PBEsol gives Tl₂InH₃F₆ (space group C2/m) (remark: doubtful: the cell and its end members may not have kept one structure) a mixing energy relative to TlHF₂ and InHF₂ in the R3̄m structure of -0.255 meV/atom.
LDA predicts that TlIn₂H₃F₆ (space group C2/m) (remark: doubtful: it includes the strain energy of another functional's geometry) has a mixing energy relative to TlHF₂ and InHF₂ in the R3̄m structure of -0.380 meV/atom.